1. In2TeSe2 [I41md, #109], gap: own, wavelength: 589, thickness: 500: PBEsol with independent particles and PBEsol's gap, at long wavelengths long-wave refractive index by independent particles 2.80, long-wave birefringence by independent particles 0.013
2. P4O9 [Pm, #6], gap: own, wavelength: 589, thickness: 500: r2SCAN with independent particles and r2SCAN's gap, at long wavelengths long-wave refractive index by independent particles 1.73, long-wave birefringence by independent particles 0.129
3. KGa3 [I-4m2, #119], gap: HSE06, wavelength: 1550, thickness: 500: r2SCAN with independent particles and HSE06's gap, at long wavelengths long-wave refractive index by independent particles 4.99, long-wave birefringence by independent particles 0.588
4. Be(BF4)F [Cc, #9], gap: HSE06, wavelength: 150, thickness: 500: r2SCAN+rVV10 with independent particles and HSE06's gap, at long wavelengths long-wave refractive index by independent particles 1.33, long-wave birefringence by independent particles 0.005
5. LiGeSbTe3 [Cc], gap: own, wavelength: 589, thickness: 500: r2SCAN+rVV10 with independent particles and r2SCAN+rVV10's gap, at long wavelengths long-wave refractive index by independent particles 5.51, long-wave birefringence by independent particles 2.138
6. ZnSc2Se4 [Pnma, #62], gap: G0W0, wavelength: 589, thickness: 500: r2SCAN with independent particles and G0W0's gap, at long wavelengths long-wave refractive index by independent particles 2.63, long-wave birefringence by independent particles 0.003
7. Ba2IrNbO6 [Fm-3m, #225], gap: HSE06, wavelength: 589, thickness: 500: r2SCAN+rVV10 with independent particles and HSE06's gap, at long wavelengths long-wave refractive index by independent particles 2.43, long-wave birefringence by independent particles 0.000
8. TeBr2Cl2 [P2/c], gap: G0W0, wavelength: 589, thickness: 500: r2SCAN+rVV10 with independent particles and G0W0's gap, at long wavelengths long-wave refractive index by independent particles 2.19, long-wave birefringence by independent particles 0.236
9. LiCuHfSe3 [Cmc21, #36], gap: HSE06, wavelength: 589, thickness: 500: PBE with independent particles and HSE06's gap, at long wavelengths long-wave refractive index by independent particles 3.00, long-wave birefringence by independent particles 0.455
10. TlAgTe [Pnma, #62], gap: HSE06, wavelength: 589, thickness: 500: r2SCAN+rVV10 with independent particles and HSE06's gap, at long wavelengths long-wave refractive index by independent particles 3.79, long-wave birefringence by independent particles 0.270
11. Ba5H2O2I4 [Cmcm, #63], gap: G0W0, wavelength: 355, thickness: 500: r2SCAN+rVV10 with independent particles and G0W0's gap, at long wavelengths long-wave refractive index by independent particles 1.91, long-wave birefringence by independent particles 0.016
12. K2ZrS3 [Cmc21, #36], gap: HSE06, wavelength: 589, thickness: 500: r2SCAN+rVV10 with independent particles and HSE06's gap, at long wavelengths long-wave refractive index by independent particles 2.10, long-wave birefringence by independent particles 0.140
13. KLiBe2F6 [I4, #79], gap: HSE06, wavelength: 589, thickness: 500: r2SCAN+rVV10 with independent particles and HSE06's gap, at long wavelengths long-wave refractive index by independent particles 1.31, long-wave birefringence by independent particles 0.003
14. CaC2-type BaO2, gap: HSE06, wavelength: 589, thickness: 500: r2SCAN+rVV10 with independent particles and HSE06's gap, at long wavelengths long-wave refractive index by independent particles 1.82, long-wave birefringence by independent particles 0.141; vs experimental value: refractive index 1.85 (at 589 nm, greatest principal value)
15. CsB3O5 [P212121, #19], gap: HSE06, wavelength: 589, thickness: 500: r2SCAN with independent particles and HSE06's gap, at long wavelengths long-wave refractive index by independent particles 1.57, long-wave birefringence by independent particles 0.038; vs experimental value: size of the birefringence 0.059 (single crystal, approximate)
16. delafossite AgAlO2 [R-3m, #166], gap: HSE06, wavelength: 532, thickness: 500: r2SCAN with independent particles and HSE06's gap, at long wavelengths long-wave refractive index by independent particles 2.22, long-wave birefringence by independent particles 0.084
17. LiScO2 [I41/amd, #141], gap: HSE06, wavelength: 589, thickness: 500: r2SCAN+rVV10 with independent particles and HSE06's gap, at long wavelengths long-wave refractive index by independent particles 1.91, long-wave birefringence by independent particles 0.009
18. Cs3PO4 [Imm2, #44], gap: HSE06, wavelength: 589, thickness: 500: r2SCAN with independent particles and HSE06's gap, at long wavelengths long-wave refractive index by independent particles 1.65, long-wave birefringence by independent particles 0.014
19. LaAgCdAs2 [P3m1, #156], gap: HSE06, wavelength: 2000, thickness: 500: r2SCAN+rVV10 with independent particles and HSE06's gap, at long wavelengths long-wave refractive index by independent particles 3.76, long-wave birefringence by independent particles 0.070
20. ZnAl2S4 [R-3m, #166], gap: HSE06, wavelength: 589, thickness: 500: r2SCAN with independent particles and HSE06's gap, at long wavelengths long-wave refractive index by independent particles 2.26, long-wave birefringence by independent particles 0.062
21. Ba3YSb2O9 [Immm, #71], gap: G0W0, wavelength: 285, thickness: 500: r2SCAN with independent particles and G0W0's gap, at long wavelengths long-wave refractive index by independent particles 2.02, long-wave birefringence by independent particles 0.015
22. CuAlSn2P4 [I-4], gap: HSE06, wavelength: 589, thickness: 100: r2SCAN with independent particles and HSE06's gap, at long wavelengths long-wave refractive index by independent particles 3.32, long-wave birefringence by independent particles 0.047
23. Na2SnOTe [Immm, #71], gap: own, wavelength: 589, thickness: 500: r2SCAN with independent particles and r2SCAN's gap, at long wavelengths long-wave refractive index by independent particles 3.34, long-wave birefringence by independent particles 2.346
24. W2O5Cl2 [Cmm2], gap: own, wavelength: 589, thickness: 500: r2SCAN+U+rVV10 with independent particles and r2SCAN+U+rVV10's gap, at long wavelengths long-wave refractive index by independent particles 2.33, long-wave birefringence by independent particles 0.391
25. CsScO2 [Pna21, #33], gap: HSE06, wavelength: 589, thickness: 500: r2SCAN+rVV10 with independent particles and HSE06's gap, at long wavelengths long-wave refractive index by independent particles 1.80, long-wave birefringence by independent particles 0.004
26. PbMoO4 [I41/amd, #141], gap: own, wavelength: 589, thickness: 500: r2SCAN with independent particles and r2SCAN's gap, at long wavelengths long-wave refractive index by independent particles 2.19, long-wave birefringence by independent particles 0.183; vs experimental value: PbMoO4 (wulfenite, I41/a): refractive index 2.4 (at 589 nm), size of the birefringence 0.121 (at 589 nm, uniaxial negative)
27. Sn3Ir2Te3 [R-3], gap: own, wavelength: 589, thickness: 500: r2SCAN+rVV10 with independent particles and r2SCAN+rVV10's gap, at long wavelengths long-wave refractive index by independent particles 4.33, long-wave birefringence by independent particles 0.158
28. Ag3B6O10I [R3m, #160], gap: HSE06, wavelength: 532, thickness: 500: r2SCAN with independent particles and HSE06's gap, at long wavelengths long-wave refractive index by independent particles 1.85, long-wave birefringence by independent particles 0.081
29. NbOBr2 [C2, #5], gap: HSE06, wavelength: 589, thickness: 500: r2SCAN+rVV10 with independent particles and HSE06's gap, at long wavelengths long-wave refractive index by independent particles 2.38, long-wave birefringence by independent particles 0.405
30. TlCuThTe3 [Cmcm, #63], gap: HSE06, wavelength: 589, thickness: 500: r2SCAN+rVV10 with independent particles and HSE06's gap, at long wavelengths long-wave refractive index by independent particles 3.12, long-wave birefringence by independent particles 0.183
31. LiBa2Fe2N3 [C2/c, #15], gap: own, wavelength: 589, thickness: 500: r2SCAN with independent particles and r2SCAN's gap, at long wavelengths long-wave refractive index by independent particles 3.20, long-wave birefringence by independent particles 0.723
32. RbNaSn2P2 [P-6m2, #187], gap: HSE06, wavelength: 589, thickness: 500: r2SCAN with independent particles and HSE06's gap, at long wavelengths long-wave refractive index by independent particles 3.04, long-wave birefringence by independent particles 0.161